Calculated properties

CoSeS [P213, no. 198] | PBEsol+DMFT at 600 K with a fixed double counting, paramagnetic | energy gap from paramagnetic DMFT: 0.0 eV | DMFT mass renormalization: 2.7 | Sommerfeld coefficient γ per formula unit from DMFT: 19.8 mJ/(mol K²) | max. local √⟨m_z²⟩ (DMFT): 1.53 Bohr magnetons | maximum persistent local moment μ_loc (one Cartesian component, paramagnetic DMFT): 0.8 Bohr magnetons
ScCo2CuO6 [R3, no. 146] | r²SCAN+rVV10 | total magnetic moment per atom: 0.20 μB per atom
Fe3OCl6 [Amm2, no. 38] | r²SCAN+U+rVV10 | crystallographic density Dx: 2.81 g cm⁻³
GaNi2Lu2 [Immm, no. 71] | r2SCAN | bulk modulus K: 110 GPa